First-principles data

r2SCAN+U gives CoInGa2O6 [C2/c] a net magnetization of 0.00 μB per atom.
r2SCAN gives TlMnPaO6 [P312] a net magnetization of 0.00 μB per atom.